DFT results

At the r²SCAN level, MgHfAg4 [Cmmm, #65] (P = 3 GPa) shows a volume of 17.5 Å³/atom.
According to HSE06, Ir2Mg3 [P-3m1, #164] has a volume of 17.9 Å³/atom.
According to HSE06, YbHgSn [P63mc, #186] (biaxially strained by -1% in the (0001) plane) has a volume of 26.1 Å³/atom.
According to optB88-vdW, barium carbide [C2/c, #15] has a volume of 23.0 Å³/atom.